{"formula": "cyclo[CH(SiI)CHCHCHCH]* → (Cp)* + SiI* on the Ni/Si-terminated NiSi(010) surface (axes b < a < c)", "xc": "rev-vdW-DF2", "Si-C bond length in the transition state (breaking bond) [Å]": 2.62, "magnitude of the imaginary frequency at the transition state in the rigid-slab approximation [cm⁻¹]": 256, "transition-state net Bader charge of the adsorbate [e]": -1.10, "ZPE difference between transition state and initial state [eV]": -0.06}